DFT results

Compound	Space group	System	Functional	Remark	Result
bare CoSi2(111), ending in a Si-Co-Si trilayer	-	surface Co atom (bonded to 7 Si, and to 2 C of the adsorbate; 0.4 Å below the adsorbate-free surface's top heavy atom; one of 3 alike) beside intact adsorbed benzene, coverage 0.91 per nm²	r2SCAN on r2SCAN+rVV10 geometries	-	Bader charge of Co (ground state) -0.65 e; Bader charge of Co (with the core hole, counting its charge) -0.42 e
clean Si(001)-2×1	-	band of the Si-P stretch of PH2 bonded to Si (mixed with the motion of the slab's own bonds; one mode per cell) at the reacting site after the step PH3(g) → PH2* + H* (at the two atoms of one dimer (bare Si and bare Si)), 2.4 nm² cell	r2SCAN+rVV10	the product may have lower forms	mean length of the stretching bonds 2.269 Å; Cartesian force constant between the bond's two atoms (along the bond) 9.3 eV/Å²; share of the named motion in the band 73 %
RuAl	Pm-3m	Ru_Al at the (110) APB, 1/2[1-11] translation, with the structure then moved off ideal parallel to the fault plane	r2SCAN	not checked against measurements	segregation energy (on the site nearest the fault plane, negative if bound) -0.270 eV
In-Ga-Zn oxide (amorphous, 2:3:1 metal atomic ratio)	-	O atom (bonded to 1 In, 1 Ga and 2 Zn; 3.75 Å from the defect) at an O vacancy (charge +2; the missing O was bonded to 1 In, 2 Ga and 1 Zn; nearest metals Ga at 1.9 Å, Ga at 2.2 Å, Zn at 2.3 Å, In at 2.7 Å and Ga at 3.0 Å)	r2SCAN	such values missed their lab check; a learned potential made the glass; the sign means little, as η is near 1	quadrupole coupling C_Q of ¹⁷O 2.65 MHz; field-gradient asymmetry η 0.98
rupture of the silicon–carbon bond of the low-k organosilicate model compound SiF<sub>3</sub>-CH<sub>3</sub> by the HF<sub>2</sub>⁻ anion in an aqueous medium	-	1 M etchant, 4 more waters treated explicitly, associative channel	DLPNO-CCSD(T)/CBS//B3LYP-D4 plus ωB97M-V/SMD solvation	this method missed its lab check; the change with temperature is unreliable	log10 of the Eyring rate per bond in s⁻¹ (80 °C, 1 mol/L of etchant) -6.6
monoclinic ZrO<sub>2</sub>	-	zirconium interstitial, charge +1, spin 1/2, about C1 symmetry, nucleus: Zr with 7 O at 2.06 to 2.33 Å and 1 Zr at 2.57 Å, 2.57 Å from the atom with the most spin	DD-PBE0 on HSE06 geometries	hardly checked against measurements for such a metal; the orbital term is left out, and may be large; the isotropic part lacks core polarization	axial ⁹¹Zr hyperfine coupling b (A∥ = a + 2b) 2.39 MHz
SiMe3F adsorbed on bare Ge(100), with buckled dimers (p(2×2))	-	molecularly adsorbed at 0.78 per nm²	r2SCAN+rVV10	this method missed its lab check	adsorption energy (negative if bound) -0.57 eV
atomic H adsorbed on hydroxylated MgO(111), with 13.1 bridging OH per nm²	-	adsorbate surface density 1.09 × 10¹⁸ m⁻²	RPBE-D3//r2SCAN+rVV10	not checked against measurements; the program warned about an electronic state; a self-trapped state could be lower; the gap nearly closes, so it's sensitive to the cell and method	adsorption energy (negative if bound) -0.54 eV; adsorption energy (against half a free H2 molecule) 1.75 eV